Calculations on Ga2NAs [P3m1, No. 156] (ε_biax = +1% in the (0001) plane) with DFT (r2SCAN) yield a strain normal to the (0001) plane of -0.457 %.

With mBEEF, we obtain for HfNb2WO10 [P4mm, No. 99] (remark: doubtful: it includes the strain energy of another functional's geometry) an energy of formation of -2.90 eV per atom.

With DFT (PBEsol), we obtain for Cd2ZnS3 [Cmc21] a volume of 22.7 Å³ per atom.

Calculations on Sc2CuAuC [P4/mmm, No. 123] (at 4 GPa) with HSE03 yield a volume of 15.4 Å³ per atom.

With DFT (r2SCAN), we obtain for Y2RuAl [P4/mmm, No. 123] a lattice constant a of 3.502 Å, a lattice constant c of 7.079 Å, a density of 5.851 g/cm³ and a mean distance to the nearest neighbour of 3.001 Å.

With DFT (r2SCAN), we obtain for SrSnP2O8 [C2/m, No. 12] a theoretical band gap of 4.61 eV. Measurements on SrSnP2O8 (phase not stated) find an optical gap of 3.76 eV (UV absorption edge, UV-Vis absorption).

Calculations on Mg2Pb3S4Se [R3m, No. 160] with DFT (r2SCAN) yield a lowest optical phonon at the zone centre (negative if imaginary) of -25.36 cm⁻¹.

With AM05, we obtain for Lu2AgSn [Fm-3m] (on the lattice of Y2AgSn) a density of states within about 0.2 eV of the Fermi level of 0.980 states/eV per atom and a mean Fermi velocity of 3.347 10⁵ m/s.

Calculations on NbNiCu2 [Pmmn, No. 59] with DFT (r2SCAN) yield an energy of formation of -0.04 eV per atom.

Calculations on RbScTe2 [P63/mmc, No. 194] (ε_biax = +1.6% in the (0001) plane) with DD-PBE0 yield a theoretical band gap of 1.84 eV.

Calculations on LaAuZn2Al [Imm2, No. 44] with HSE12s yield a theoretical band gap of 0.00 eV.

With DFT (PBEsol), we obtain for Mo2Ge [P4/nmm, No. 129] (in the unit cell of Ti2Ge) (remark: without LO-TO splitting) a top optical phonon of 267 cm⁻¹.